DFT results

Formula, Symmetry, Case, Theory, Remark, Net moment [μB/atom]
Al1 Co8, "I4/mmm, #139", -, DFT (PBEsol), -, 1.27
TiAlO3, Pnma, -, PBEsol+SOC, -, 0.20
Fe1 La1 Ru1 Si2(100), "I-4m2, #119", 8.2 Å slab, r2SCAN meta-GGA, -, 0.31
Co2 Ni3, "I4/mmm, #139", -, HSEsol, "doubtful: the cells may be in different spin or electronic states, so their differences needn't come from the stated change", 1.21